DFT results

| Compound | Space group | Functional | Cell parameter a [angstrom] | c-axis length [angstrom] | D_calc [g/cm3] | Average nearest-neighbor distance ⟨dNN⟩ [angstrom] | Minimum nearest-neighbour distance [angstrom] |
|---|---|---|---|---|---|---|---|
| Sc2AgGa | P4/mmm, #123 | DFT-r2SCAN | 3.340 | 6.932 | 5.746 | 2.920 | 2.910 |